## Ba3SrF4I4, sheet
PBE+D3(BJ) results
remark: doubtful: it includes the strain energy of another functional's geometry
mixing enthalpy ΔH_mix with respect to SrFI and BaFI in the same 2D structure: 7.862 meV per atom